First-principles data

We ran MACE-MPA-0+D3(BJ) (machine-learned potential) on trigonal Al4TeSeS2 [P3m1] and found that its lowest ω_opt(Γ) (< 0 if imaginary) is 28.04 1/cm.

When BiSbTe3 [Cm] is calculated with r²SCAN+D3(BJ), the calculated smallest valence-to-conduction band gap at the same k-point is 0.497 eV.